Simulation summary

Formula; Space group; Theory; Result
scandium gallium arsenide (Sc₁₀Ga₃As₃); P6̄2m; DFT (r2SCAN); total magnetic moment per atom 0.07 Bohr magnetons per atom
YZn6Ga6; Immm; DFT (r2SCAN); "unscreened free-carrier plasma energy ħω_p 5.73 eV; smallest eigenvalue of the unscreened plasma frequency tensor 5.40 eV; lowest plasmon frequency 13.43 eV; −ε1/ε2 at 633 nm 0.73; αs (opaque sample) 21 %; daylight transmittance of a 10 nm film 10 %"
titanium manganese boride (TiMnB₄); P6/mmm; DFT (r2SCAN); "modulus of elasticity in shear 216 GPa; Young modulus 497 GPa; Poisson ratio 0.15; mass density 4.96 g/cc; bulk modulus (K) 228 GPa; universal anisotropy factor AU 0.31"
vanadium selenide (VSe₃); P2₁/m; r²SCAN+rVV10; "mean Bader charge on vanadium atoms 1.39 e; mean Bader charge on selenium atoms -0.46 e"